Relaxed structures from a DFT study of the etch step *Y + *OH + HCl(g) + H2O(g) → *Y-Cl + H2O(g) + H2O(g) (HCl turning OH into H2O, with H2O as the proton's relay) on hydroxylated bixbyite Y2O3(111), with 3.1 bridging OH per nm²

They can include metastable forms and reference structures, such as a clean host or a free molecule. Learned potentials proposed many of the starting structures, and made any amorphous part.

A slab (ClH15O79Y48), relaxed in r2SCAN+rVV10 with the first 49 atoms held:
143
Lattice="14.9658 0 0 -7.4829 12.9608 0 0 0 27.5" pbc="T T F"
H -1.825 3.313 6.002
H 5.525 9.718 6.001
H -3.696 12.884 6
H 0.259 6.599 6.153
H -1.896 9.438 6.152
H 1.63 9.884 6.155
O -1.912 3.443 6.949
O 5.454 9.577 6.948
O -3.539 12.894 6.947
O 0.044 6.606 7.089
O -1.782 9.615 7.089
O 1.737 9.692 7.09
O 3.625 6.319 7.573
O -3.821 6.657 7.573
O 0.195 12.936 7.573
O 10.947 0.073 7.771
O 9.253 3.141 7.771
O 2.074 3.438 7.77
O 5.58 3.372 7.772
O 7.615 6.438 7.772
O 9.425 9.44 7.77
Y -1.958 5.545 8.085
Y 3.656 8.487 8.086
Y -1.699 11.879 8.085
Y 3.739 2.058 8.239
Y 7.326 2.067 8.162
Y 11.31 2.204 8.24
Y 9.509 5.306 8.162
Y 5.612 5.577 8.162
Y 7.398 8.688 8.24
Y 1.765 5.472 8.426
Y -0.001 8.637 8.361
Y -3.624 8.691 8.426
Y 1.857 11.748 8.427
Y 0.221 2.395 8.503
Y -5.519 11.567 8.505
Y 5.295 11.95 8.504
O 1.839 0.818 8.775
O 13.335 1.179 8.775
O 7.274 10.954 8.776
O 5.481 0.798 9.087
O 11.531 4.343 9.086
O -0.263 4.528 9.118
O 5.435 7.81 9.087
O 3.69 10.464 9.118
O -3.429 10.92 9.118
O -1.657 7.545 9.301
O 1.773 7.75 9.302
O -0.12 10.617 9.302
O 7.56 2.321 10.309
O 5.679 5.238 10.314
O 9.171 5.394 10.307
O 11.029 1.932 10.481
O 3.635 2.448 10.491
O 7.779 8.577 10.477
O -4.038 8.598 10.639
O 1.988 12.163 10.636
O 0.238 2.149 10.74
O 2.047 5.157 10.65
O -5.736 11.67 10.729
O 5.51 12.083 10.732
Y 2.104 0.927 11.094
Y 13.097 1.347 11.115
Y 7.249 10.657 11.11
Y 5.609 1.348 11.19
Y 10.997 4.188 11.192
Y 5.836 7.42 11.186
Y 0.013 4.327 11.34
Y -3.74 10.774 11.317
Y 3.733 10.813 11.322
Y 7.475 4.322 11.356
Y 9.125 1.224 11.483
Y 3.958 4.45 11.528
Y 1.874 7.307 11.528
Y 9.345 7.29 11.488
Y -2.1 7.676 11.535
Y 0.223 10.948 11.529
O -0.225 6.485 11.909
O 1.971 9.543 11.886
O -1.745 9.9 11.904
O 4.032 0 11.991
O 12.946 3.477 12.019
O 5.48 9.456 12.007
O 7.179 0.072 12.188
O 11.318 6.187 12.19
O 3.946 6.703 12.192
O 5.766 3.245 12.402
O 9.266 3.4 12.387
O 7.384 6.329 12.392
O 13.178 0.856 13.339
O 1.644 1.036 13.326
O 7.614 10.952 13.347
O -4.042 10.628 13.525
O 3.77 11.139 13.531
O 9.527 0.838 13.574
O 0.314 4.149 13.581
O 9.475 7.828 13.585
O 3.386 4.31 13.673
O 1.644 7.516 13.785
O 0.199 10.659 13.85
O -1.834 7.805 13.859
Y 2.165 9.674 14.134
Y -1.958 10.004 14.137
Y -1.755 3.163 14.235
Y -0.188 6.269 14.166
Y 5.622 9.852 14.215
Y -3.852 12.848 14.197
Y 7.452 12.922 14.288
Y 3.653 6.473 14.417
Y -3.736 6.572 14.428
Y 0.079 12.921 14.429
Y 1.94 2.916 14.518
Y 9.35 3.058 14.539
Y 5.447 3.338 14.547
Y 7.642 6.569 14.545
Y 11.308 0.16 14.569
Y 9.175 9.708 14.574
O 7.34 2.205 14.926
O -2.055 5.206 14.876
O 9.391 5.264 14.929
O 5.699 5.514 14.931
O 4.002 8.593 14.91
O -1.942 12.12 14.889
O 3.857 1.908 15.033
O 11.347 2.329 15.076
O 7.276 8.665 15.098
O -0.106 1.954 15.497
O 5.724 11.873 15.554
O -5.7 11.966 15.554
O -3.925 8.695 15.71
O 1.998 12.093 15.708
O 1.767 5.807 15.9
H -0.004 2.182 16.426
H 5.835 11.699 16.493
H -5.583 12.164 16.487
H 1.861 4.569 16.589
H 1.71 6.503 16.564
H 1.964 11.85 16.636
H -3.776 8.705 16.659
O 1.889 3.532 16.826
H 2.737 3.334 17.234
Cl 2.274 8.973 17.271
H 1.336 9.251 18.108

A slab (ClH11O77Y48), relaxed in r2SCAN+rVV10 with the first 49 atoms held:
137
Lattice="14.9658 0 0 -7.4829 12.9608 0 0 0 27.5" pbc="T T F"
H -1.825 3.313 6.002
H 5.525 9.718 6.001
H -3.696 12.884 6
H 0.259 6.599 6.153
H -1.896 9.438 6.152
H 1.63 9.884 6.155
O -1.912 3.443 6.949
O 5.454 9.577 6.948
O -3.539 12.894 6.947
O 0.044 6.606 7.089
O -1.782 9.615 7.089
O 1.737 9.692 7.09
O 3.625 6.319 7.573
O -3.821 6.657 7.573
O 0.195 12.936 7.573
O 10.947 0.073 7.771
O 9.253 3.141 7.771
O 2.074 3.438 7.77
O 5.58 3.372 7.772
O 7.615 6.438 7.772
O 9.425 9.44 7.77
Y -1.958 5.545 8.085
Y 3.656 8.487 8.086
Y -1.699 11.879 8.085
Y 3.739 2.058 8.239
Y 7.326 2.067 8.162
Y 11.31 2.204 8.24
Y 9.509 5.306 8.162
Y 5.612 5.577 8.162
Y 7.398 8.688 8.24
Y 1.765 5.472 8.426
Y -0.001 8.637 8.361
Y -3.624 8.691 8.426
Y 1.857 11.748 8.427
Y 0.221 2.395 8.503
Y -5.519 11.567 8.505
Y 5.295 11.95 8.504
O 1.839 0.818 8.775
O 13.335 1.179 8.775
O 7.274 10.954 8.776
O 5.481 0.798 9.087
O 11.531 4.343 9.086
O -0.263 4.528 9.118
O 5.435 7.81 9.087
O 3.69 10.464 9.118
O -3.429 10.92 9.118
O -1.657 7.545 9.301
O 1.773 7.75 9.302
O -0.12 10.617 9.302
O 7.567 2.314 10.311
O 5.693 5.238 10.312
O 9.169 5.39 10.307
O 11.025 1.926 10.478
O 3.639 2.448 10.484
O 7.782 8.582 10.473
O -4.04 8.606 10.638
O 1.99 12.147 10.644
O 0.231 2.149 10.734
O 2.047 5.157 10.65
O -5.735 11.682 10.73
O 5.505 12.081 10.732
Y 2.101 0.94 11.101
Y 13.094 1.342 11.112
Y 7.253 10.664 11.108
Y 5.614 1.344 11.191
Y 10.992 4.187 11.19
Y 5.845 7.423 11.183
Y 0.005 4.323 11.329
Y -3.741 10.787 11.319
Y 3.734 10.798 11.323
Y 7.479 4.317 11.363
Y 9.128 1.214 11.489
Y 3.968 4.444 11.51
Y 1.875 7.29 11.543
Y 9.345 7.293 11.481
Y -2.108 7.685 11.529
Y 0.225 10.933 11.538
O -0.229 6.491 11.906
O 1.975 9.515 11.916
O -1.752 9.906 11.907
O 4.025 0.016 12
O 12.935 3.469 12.01
O 5.494 9.46 12.003
O 7.183 0.059 12.19
O 11.313 6.19 12.179
O 3.956 6.708 12.188
O 5.773 3.234 12.404
O 9.271 3.389 12.392
O 7.393 6.333 12.387
O 13.182 0.86 13.347
O 1.637 1.093 13.337
O 7.625 10.98 13.345
O 0.286 4.134 13.544
O -4.047 10.651 13.525
O 3.772 11.137 13.526
O 9.529 0.827 13.587
O 3.411 4.313 13.631
O 9.478 7.842 13.578
O -1.848 7.807 13.847
O 1.653 7.441 13.864
O 0.195 10.639 13.853
Y -0.239 6.259 14.146
Y -1.975 10.011 14.148
Y -1.758 3.154 14.22
Y 2.18 9.659 14.154
Y 5.636 9.868 14.208
Y -3.861 12.882 14.206
Y 7.473 12.948 14.291
Y 3.714 6.473 14.41
Y -3.749 6.577 14.419
Y 0.084 12.902 14.426
Y 1.946 3.008 14.538
Y 9.354 3.051 14.545
Y 7.654 6.579 14.539
Y 11.314 0.145 14.573
Y 5.45 3.331 14.557
Y 9.181 9.724 14.573
O -2.087 5.193 14.842
O 7.344 2.191 14.923
O 9.392 5.263 14.918
O 5.728 5.506 14.9
O 4.027 8.592 14.861
O -1.948 12.138 14.872
O 3.82 1.945 15.06
O 11.352 2.312 15.088
O 7.285 8.677 15.089
O -0.045 2.009 15.546
O 5.743 11.897 15.56
O -5.696 11.981 15.556
O -3.907 8.72 15.694
O 2.024 11.967 15.692
Cl 1.752 5.262 16.245
H -0.213 2.099 16.488
H 5.846 11.695 16.494
H -5.571 12.177 16.488
H -3.751 8.726 16.642
H 1.958 11.824 16.64
